Calculated properties

r²SCAN+rVV10//rev-vdW-DF2 gives the reaction C2H6* → C2H5* + H* on Ru(10-15) (remark: the same calculation in rev-vdW-DF2 missed its lab check) a forward activation barrier from the adsorbed reactant of 0.40 eV and an apparent activation barrier, referenced to the gas-phase reactant of -0.25 eV.
DFT-LDA gives polar orthorhombic ZrO2 (space group Pca2₁) ((111) layer strained biaxially by -2%, no domain walls, long axis as 1 and polarization direction as 3, fluorite taken as the nonpolar reference) (remark: not checked against measurements) a stiffness matrix element C11 of 445 GPa, a stiffness matrix element C22 of 405 GPa, a stiffness matrix element C33 of 363 GPa, a stiffness matrix element C23 of 138 GPa, a stiffness matrix element C13 of 148 GPa and a stiffness matrix element C12 of 196 GPa.
r²SCAN predicts that a Ga atom (bonded to 4 O; 3.68 Å from the defect) at interstitial H (charge -1; as H on metal; nearest metals Ga at 1.6 Å, Ga at 2.4 Å, Zn at 2.4 Å, Ga at 2.8 Å and Zn at 2.9 Å) in amorphous indium gallium zinc oxide with an atomic ratio of In:Ga:Zn = 1:3:2 (remark: such values missed their lab check; a learned potential made the glass; usually not the lowest form at this charge; includes a lasting rearrangement of the glass) has a C_Q (e²qQ/h) of ⁷¹Ga of -16.5 MHz and an EFG tensor asymmetry of 0.78.
DD-r²SCAN gives iron replacing silicon in 4H-SiC (lowest-energy configuration for each charge state) (remark: not checked against measurements) a relaxation volume of the defect with charge 0 of 3.4 Å³, a dE_f/dε for biaxial strain in the (001) plane, tension positive, q = 0 of -60 meV/%, a strain derivative of the defect formation energy for uniaxial stress along [100] (tensile strain positive), charge state 0, minimum over defect orientations of -35 meV/% and a highest slope of formation energy vs. tensile strain among defect orientations, uniaxial stress along [100], charge 0 of -2 meV/%.
ωB97X-D3(BJ) predicts that the transition state for formation of Mo(SiH3)F4 and SiH3F from MoF5 and Si2H6 by homogeneous vapor-phase silylation (doublet PES) has a magnitude of the imaginary vibrational frequency of 246 1/cm, a length of the additional Mo-H bond between the two reactants of 1.85 Å, a Mayer bond order of the additional Mo–H bond between the two reactants of 0.42, a length of the additional Mo-Si bond between the two reactants of 3.04 Å, a Mayer bond order of the additional Mo–Si bond between the two reactants of 0.22 and a Σq_Hirshfeld (atoms of reactant 1) of -0.36 e.
r²SCAN+rVV10 predicts that an adatom of H on free-standing monolayer MoS2 (2H) under 2% biaxial tension (remark: the carrier is lower when delocalised; such values missed their lab check) has an E(-1/0) - E_VBM of 1.63 eV, an E_CBM - E(-1/0) of -0.33 eV and an ε(0/-1) − E_vac of -4.39 eV.
DFT-LDA gives perovskite CaHfO3 ((110) film at -2% biaxial strain, space group Pnma, pseudocubic axes a ≤ b) (remark: the same calculation in r2SCAN+rVV10 missed its lab check; r2SCAN+rVV10 missed a lab check of how strain shifts anatase's soft mode) a soft-mode wavenumber along a of 172 1/cm, a soft-mode frequency along the b axis of 172 1/cm, a soft-mode wavenumber along c of 89 1/cm, a soft-mode fraction of the ionic dielectric constant along a of 0.10, a soft-mode fraction of the ionic dielectric constant along b of 0.10 and a fraction of the c-axis ionic permittivity due to the soft mode of 0.13.
RPBE on rescaled r²SCAN geometries gives a freestanding 1.81 nm thick membrane with (110) surface orientation, made of MoSi2 (space group I4/mmm, no. 139) (slab of 8 atomic layers, ordered F adlayer (5.6 atoms/nm²) on the top surface) (remark: not checked against measurements) a surface binding energy per adsorbed F atom with respect to ½ F2 (negative if favourable, not ZPE-corrected) of -3.44 eV.